At the r²SCAN+rVV10 level, the Pd(Mo) defect in 2H-molybdenum diselenide [P63/mmc, hexagonal] (remark: this charge state isn't settled) shows a Bader charge of the Pd atom (defect charge +1) of 0.12 e, a Bader charge of the Pd atom (defect charge 0) of 0.12 e and a Bader charge of the Pd atom (defect charge -2) of 0.12 e.